Calculated properties

Q: What does Stillinger-Weber (force field) give for Cd₃Zn₂Se₂Te₃ [R3m]?
A: The cell volume per atom is 29.2 Å³ per atom.

Q: What does r2SCAN give for Hf substituting for Ti in CaTiSb2 [R-3m] (25% Hf)?
A: The density of states within about 0.4 eV of the Fermi energy is 0.372 states/eV per atom.

Task: estimate the r2SCAN result for a TaMoNiAl(110) slab [F4̄3m] (10.8 Å thick).
Answer: WF 4.47 eV

Q: What does mBEEF give for a Hf₃RhPd₂Al₃(101̄0) slab [P6̄2m] (12.4 Å thick)?
A: The WF is 3.97 eV.

Task: estimate the r2SCAN result for a La₂Cr₂CSi₂(100) slab [I4/mmm] (6.0 Å thick) (remark: doubtful).
Answer: net magnetic moment μ 0.51 μB/atom

Q: What does HSE06 give for a V₅MoMn₄(101) slab [P4/mmm] (5.6 Å thick)?
A: The density of states within about 0.2 eV of the Fermi energy is 0.601 states/eV per atom.

Task: estimate the PET-OMat-S (machine-learned potential) result for a neutral S vacancy (site 3 of 3) in Ta4MoS3Se7 [R3m] (45-atom cell, from the pure elements) (remark: doubtful: it includes the strain energy of another functional's geometry).
Answer: formation energy 3.44 eV

Q: What does r2SCAN give for a neutral missing Sb atom (VSb) in YNi₄Sb₂ [P4₂/mnm] (28-atom supercell, referenced to the pure elements)?
A: The formation energy is 2.18 eV.

Q: What does BEEF-vdW give for Ir₂NiO₆ [P4₂/mnm]?
A: The density of states within about 0.4 eV of the Fermi energy is 0.563 states/eV per atom, the spin polarisation in the vicinity of the Fermi level is 21.04 % and the max. atomic spin moment m_s is 1.045 μB.

Q: What does SevenNet-l3i5 (machine-learned potential) give for NbWMo₂Si₂Ge₆ [Imm2]?
A: The Debye temperature from elastic wave velocities is 408.2 K.

Q: What does PET-OMat-S (machine-learned potential) give for CuNb₂Se₆ [C2/m] (remark: doubtful: it includes the strain energy of another functional's geometry)?
A: The formation energy from the elements is -0.59 eV atom⁻¹.

Q: What does PBEsol give for a neutral B interstitial in In3S4 [P-1] (35-atom cell)?
A: The density of states within about 0.4 eV of the Fermi energy is 0.161 states/eV per atom.